| crystal | symmetry | case | method | remark | result |
|---|---|---|---|---|---|
| unsupported monolayer graphene | - | one impact of a neutral 50 eV Ar atom, launched straight down at a 0 K slab, toward a spot 0.1 Å from the middle of the widest space between top atoms, on a line 1.32 Å from one top C and 1.36 Å from a second, depths counted down from the highest host atom, negative values lying above it | r2SCAN molecular dynamics | one trajectory, not a mean | projectile KE after 41.2 fs 0.26 eV; projectile KE after 81.8 fs 0.25 eV; projectile KE after 115.4 fs 1.31 eV; projectile KE after 137.8 fs 1.80 eV; projectile KE after 158.7 fs 2.00 eV; projectile KE after 178.9 fs 2.03 eV |
| C1 Zr1 | Fm-3m, cubic | (111)[11-2] shear loading, all other σij = 0 | RPBE | not checked against measurements; in r2SCAN an instability sets in before the peak | engineering shear strain at peak shear stress 42 % |
| amorphous indium gallium zinc oxide with an atomic ratio of In:Ga:Zn = 2:1:3 | - | O atom (bonded to 2 In and 2 Zn; 3.80 Å from the defect) at an O vacancy holding one H (charge -1; as H on metal; the missing O was bonded to 3 In and 1 Zn; nearest metals In at 2.0 Å, Zn at 2.4 Å, In at 2.4 Å, In at 2.5 Å and Zn at 2.9 Å) | LAK on r2SCAN geometries | such values missed their lab check; a learned potential made the glass; metals trap two of the electrons, and in HSE06 such forms are almost never as stable as charge +1; includes a lasting rearrangement of the glass | ¹⁷O NMR quadrupolar coupling parameter C_Q 3.52 MHz |
| N1 W2 | I4_1/amd, tetragonal | suspended 0.8 nm diameter [100]-oriented nanowire, 18 atoms per unit cell, composition W12N6 | r²SCAN | partly reconstructed from the ideal cut | average bond length change upon relaxation from the ideal cut 4.3 %; maximum internuclear distance across the wire 7.9 angstrom |
| wurtzite ZnO | P63mc | P on O's site, net spin 1 μB at charge +2 and 0 μB at charge +1 | HSE06 | one charge is never the lowest (negative U); from an extrapolated curve; such barriers missed their lab check, and real ones can be far lower | hole capture barrier Eb (classical, CCD, initial charge state q = +1) 0.03 eV |
| OH-terminated anatase TiO2(001) (4.7 terminal OH nm⁻²) | - | surface O atom (bonded to H and Ti, and to Zr of the adsorbate; 0.3 Å above the adsorbate-free surface's top heavy atom) beside the adsorbed product of the step O-H* + ZrCl4 → O-ZrCl3* + HCl, 0.78 nm⁻² coverage | PBEsol ΔSCF on r2SCAN+rVV10 geometries | its lab check passed, but had no case like this; the real surface's full reconstruction is left out; the product may have lower forms | EB(O 1s) (adsorbate-free surface E_vac = 0, calibrated to one experimental line) 537.49 eV; O 1s core-level shift with respect to the substrate line 1.80 eV |
| W substituting for Al at the (211) twin boundary of θ-CuAl2 | - | with 1.36 solute atoms per square nanometre | r2SCAN + Landauer transport | this method missed its lab check on pure metals' clean boundaries; may include another fault beside the boundary; may not be converged | change in specific resistance relative to the clean grain boundary 0.109 fΩ m²; resistance-area product 1.02 fΩ m²; average electron reflection coefficient 49.3 %; G/A (Landauer) 0.4824 ×10¹⁵ S/m² |
| m-ZrO2 (P21/c) with 1.56% N and 1.56% H on the anion sublattice | - | Zr32O62NH periodic cell, no epitaxial constraint, relaxed lattice | r2SCAN+rVV10 | - | mean Bader charge on Zr atoms 2.67 e; mean Bader charge on O atoms -1.34 e; mean Bader charge on H atoms -0.62 e; mean Bader charge on N atoms -1.71 e |
| bare (111)-oriented copper surface | - | C atom (bonded to N and 3 C; one of 2 alike) of intact adsorbed Mo(NtBu)2(NMe2)2, 0.67 nm⁻² coverage | r2SCAN on r2SCAN+rVV10 geometries | - | C Bader charge (ground state) 0.40 e; Bader atomic charge q(C) in the core-hole final state, hole charge counted -0.68 e; number of electrons gained by the adsorbate on core-hole formation from Bader analysis, which overestimates the charge transfer 0.58; initial-state C 1s CLS range over like atoms (max − min) 0.31 eV |
| beta-Si3N4 | - | palladium substituting for silicon, charge 0, spin 1, about C1 symmetry, nucleus: N with 2 Si at 1.72 to 1.73 Å and 1 Pd at 1.98 Å, 1.98 Å from the atom with the most spin | HSE06 | the ground state is unsure | smallest-magnitude principal value of the ¹⁴N hyperfine tensor 3.23 MHz; intermediate-magnitude principal value of the ¹⁴N hyperfine tensor 4.51 MHz; ¹⁴N hyperfine A-tensor eigenvalue with the largest absolute value 13.8 MHz; core-polarization contribution to the ¹⁴N isotropic hyperfine coupling constant -3.44 MHz |
| a single Pt adatom at an A step (with a square microfacet) of Al(111) | - | - | r2SCAN+rVV10 | the adatom is metastable, as it's lower once it enters or rearranges the surface | nearest-neighbor Al distance at the step foot 2.40 angstrom; Hirshfeld spin moment, absolute value, at the step's foot 0.00 Bohr magnetons |
| amorphous indium gallium oxide with an atomic In:Ga ratio of 1:2 | - | O atom (neighbours Ga at 1.81 Å (which has 4 O), Ga at 1.83 Å (4 O), In at 2.21 Å (5 O)), defect-free, melt-quenched sample 3, broadened by 1 eV, energy scale aligned to the experimental peak of ZnO | LAK with a full core hole on r2SCAN geometries | not checked against measurements; a learned potential made the glass | O K-edge XANES peak height (absolute cross section, peak 1 of 2) 1.25 Mb; σ_peak (O K-edge, 2nd of 2 peaks) 0.63 Mb |
| zinc-blende GaP | - | platinum substituting for gallium, charge +1, spin 1, about Cs symmetry, nucleus: P with 4 Ga at 2.36 to 2.37 Å, 5.93 Å from the atom with the most spin, mean of 3 alike | PBEsol on HSE06 geometries | the ground state is unsure | spin density integrated over the atom's Voronoi cell 0.027 electrons |
| (2×1)-reconstructed Si(001) slab with the remaining surface sites capped by Cl atoms | - | reaction F* + H* → HF(g) (recombinative desorption) at the two atoms of one dimer (Si-F and Ge-H), lateral cell size 2.36 nm² | HSE06-D3(BJ)//r2SCAN+rVV10 with a ωB97M-V cluster correction | r2SCAN+rVV10 missed its lab check on barriers | Ea 2.59 eV; reverse barrier from the adsorbed products 0.17 eV; largest energy rise from any state to any later state along the reaction coordinate, including product desorption 2.84 eV |
| amorphous HfO2 film on amorphous InGaZn4O7 | - | O atom (bonded to 1 Ga at 1.88 Å, 2 Zn at 1.97 to 2.02 Å and 1 Hf at 2.30 Å; 2.6 Å from the defect's centre; 0.8 Å into the amorphous InGaZn4O7 from the interface) at an O vacancy with added F (charge +1; 1.8 Å into the amorphous HfO2 from the interface) in a stack | HSE06 ΔSCF | atoms' shifts narrowly missed their lab check; one small model of the interface | O 1s binding energy shift relative to the average inside the defect-free amorphous InGaZn4O7 0.62 eV |
| the aqueous cleavage of the Si-N bond of Si(SiH3)(NH2)2-NHSiH3 (a cluster model of silicon-rich nitride) by HF with H3O⁺ | - | 3 further explicit waters, etchant at 1 mol/L, its parts already together, associative path | LC-ωPBE-D3(BJ)/SMD//B3LYP-D4 | this method missed its lab check; probably overstates the barrier, as another protonated group would leave first; ωB97M-V's Si-N barriers are far below those from measured etch rates | free energy of activation ΔG_act (25 °C, max. rise from reactants or any prior minimum, even off-path) 38.5 kJ/mol; log10 of the pseudo-first-order Eyring rate constant per bond in s⁻¹ at 25 °C and 1 mol/L preassociated etchant 6.0 |